Simulation summary

Formula, Symmetry, Method, Magnetic moment [Bohr magnetons per atom]
PdIr₂F₉, "P321, No. 150", r2SCAN meta-GGA, 0.25
W₂Co₃Rh₃, "P6̄m2, No. 187", r2SCAN meta-GGA, 0.00